First-principles data

Compound  Space group  Case  Method  Remark  Result
ScHfZr3  Cm  -  r²SCAN  -  mean interatomic distance between zirconium and its 12 nearest neighbouring atoms 3.204 Å; mean interatomic distance between hafnium and its 12 nearest neighbouring atoms 3.196 Å
zinc cadmium tin oxide ZnCdSn3O8  Cm  -  GGA-PBEsol  -  Debye temperature from elastic wave velocities 293.5 K
BaCu2O2  I41/amd  at 6 GPa  GGA-PBEsol  -  lowest zone-center optical phonon frequency (negative if imaginary) 35.74 cm^-1; isotropic average of the lattice thermal conductivity tensor at 300 K 2.075 W/(m K); lattice thermal conductivity perpendicular to the c axis at 300 K 2.323 W/(m K); phonon thermal conductivity along the c-axis at 300 K 1.581 W/(m K); average κL at 300 K (isotopically pure) 2.081 W/(m K)
RuSi  Pnma  -  r²SCAN-L  -  atomic volume 13.6 A^3/atom
ordered AgSe0.5S0.5  Cm  -  DFT-LDA  doubtful: it relaxed to a cell whose proportions differ from the given one's by over 8%  atomic volume 18.2 A^3/atom
Ge5Si2C  P3m1  +0.75% [11-20] uniaxial strain  SevenNet-0 (machine-learned potential)  without LO-TO splitting  top zone-centre optical mode 675 cm^-1
ordered Ta1.5Nb0.5W  P4/mmm  -  HISS  -  atomic volume 17.1 A^3/atom
Al6AsN5  P31m  -  r²SCAN  -  electron effective mass 0.28 m_0